DFT results

r²SCAN predicts that the (100) surface of Mo₅Ag (space group C2/m, No. 12) (film 7.7 angstroms in thickness) has an average nearest-neighbour interatomic distance of 2.496 Å, a vertical distance between the film's topmost and bottommost nuclei of 6.014 Å and a minimum atomic pair distance r_min of 2.331 Å.
HSE gives the (11-20) surface of MgPbSnSe₃ (space group P3m1, No. 156) (film 4.1 angstroms in thickness) an average nearest-neighbour interatomic distance of 2.674 Å, a vertical distance between the film's topmost and bottommost nuclei of 2.124 Å and a minimum atomic pair distance r_min of 2.604 Å.
r2SCAN+D3(BJ) predicts that a freestanding sheet of Ta₂Mo₃S₅Se₅ (space group Cm, No. 8) (2-layer slab) has an average nearest-neighbour interatomic distance of 2.466 Å, a vertical distance between the top and bottom atoms of 9.652 Å and an average layer-to-layer distance of 6.239 Å.
GGA-PBEsol gives a (101)-oriented film of Nb₅Ga₃ (~11 Å thick, outermost Nb replaced by Hf) an average nearest-neighbour interatomic distance of 2.645 Å, a vertical distance between the top and bottom atoms of 10.26 Å and a substituent–host nearest-neighbor distance in the film of 2.717 Å.
GGA-PBEsol gives the (110) surface of Co₇Pt₃ (space group C2/m, No. 12) (film 14.0 angstroms in thickness) an average nearest-neighbour interatomic distance of 2.474 Å, a vertical distance between the film's topmost and bottommost nuclei of 13.02 Å and a minimum atomic pair distance r_min of 2.391 Å.
GGA-PBEsol gives the (100) surface of TaVO₅ (space group P4/n, No. 85) (film 6.8 angstroms in thickness) an average nearest-neighbour interatomic distance of 1.747 Å, a vertical distance between the film's topmost and bottommost nuclei of 6.484 Å and a minimum atomic pair distance r_min of 1.575 Å.
r²SCAN gives the (001) surface of Au₃Ag₂In (space group P2/m, No. 10) (film 12.8 angstroms in thickness) an average nearest-neighbour interatomic distance of 2.859 Å, a vertical distance between the film's topmost and bottommost nuclei of 11.30 Å and a minimum atomic pair distance r_min of 2.845 Å.
r²SCAN predicts that the (11-20) surface of Ta4GaAlC2 (space group P-6m2) (6.2 Å film) has an average nearest-neighbour interatomic distance of 2.233 Å, a vertical distance between the film's topmost and bottommost nuclei of 4.610 Å and a minimum atomic pair distance r_min of 2.047 Å.
HSE predicts that the (100) surface of KGeNO (space group Pca2₁, No. 29) (film 5.7 angstroms in thickness) has an average nearest-neighbour interatomic distance of 1.963 Å, a vertical distance between the film's topmost and bottommost nuclei of 5.266 Å and a minimum atomic pair distance r_min of 1.700 Å.
HSE gives the (100) surface of KInTe₂ (space group I4/mcm, No. 140) (film 4.3 angstroms in thickness) an average nearest-neighbour interatomic distance of 3.022 Å, a vertical distance between the film's topmost and bottommost nuclei of 2.815 Å and a minimum atomic pair distance r_min of 2.824 Å.
HSE gives the (11-20) surface of FrZnAs (space group P-6m2) (8.5 Å film) an average nearest-neighbour interatomic distance of 2.766 Å, a vertical distance between the film's topmost and bottommost nuclei of 7.817 Å and a minimum atomic pair distance r_min of 2.310 Å.
GGA-PBEsol predicts that a (100)-oriented film of RbIn₄I₅ (film thickness ~11 Å, {310}-oriented with respect to the parent cubic axes, Li in place of the outermost In) has an average nearest-neighbour interatomic distance of 3.082 Å, a vertical distance between the top and bottom atoms of 9.226 Å and a substituent–host nearest-neighbor distance in the film of 2.639 Å.